First-principles data

Crystal  Space group  Theory  Enthalpy of formation [eV per atom]  observed
monoclinic Na<sub>3</sub>VSe<sub>4</sub>  P2<sub>1</sub>/c  r2SCAN+rVV10  -1.08  -
orthorhombic BaHoCuTe<sub>3</sub>  Cmcm  hybrid DFT (HSE06)  -1.48  -
rhombohedral BiAsSe<sub>3</sub>  R-3  vdW-DF-cx  -0.15  -
tetragonal KAlO<sub>2</sub>  I-42d  DFT (r2SCAN)  -2.82  KAlO2 (Pbca): formation enthalpy -1141 kJ/mol (298 K)